Simulation summary

compound & case & functional & Br–H distance (bond broken in the reaction) [Å] & MBO(Br–H) for the bond broken during the reaction & distance between the Rh and Br atoms that become bonded in the reaction [Å] & MBO of the Rh–Br bond that forms in the reaction & distance between the Rh and H atoms that become bonded in the reaction [Å] & MBO of the Rh–H bond that forms in the reaction \\
\hline
reactant-side complex (gas-phase oxidative addition, RhCl(CO) + HBr → RhHBrCl(CO)) & triplet & ωB97X-D3(BJ) & 1.46 & 0.86 & 2.75 & 0.36 & 2.67 & 0.00 \\